{"compound": "amorphous SiO2 surface at a coverage of 4.1 OH per nm²", "system": "C atom (in C8H25MoN4; bonded to 3 H and N; one of 8 alike) of reacted Mo(NMe2)4 (turned into C8H25MoN4 (with H from the slab, on O)), surface concentration Γ = 0.69 nm⁻²", "method": "r²SCAN ΔSCF on r²SCAN+rVV10 geometries", "remark": "its lab check passed, but had no case like this; one small patch, and a learned potential made the glass; the surface is metastable, as it has a lower form; other products may be lower", "C 1s core ionization energy (relative to the vacuum level of the surface with no adsorbate, calibrated using one experimental peak) [eV]": 290.32}
{"compound": "gaseous bis(1-dimethylamino-2-propoxo)nickel (Ni(dmap)2)", "system": "C atom (bonded to 3 H and C; one of 2 alike), in the isolated-molecule limit", "method": "RPBE ΔSCF on r²SCAN+rVV10 geometries", "remark": "its lab check passed, but lacked some of these elements", "C 1s BE (vs. E_vac, one-point calibration to experiment) [eV]": 289.82, "ΔBE(C 1s) vs. gas-phase CH4 (reference C bonded to 4 H) [eV]": -1.02}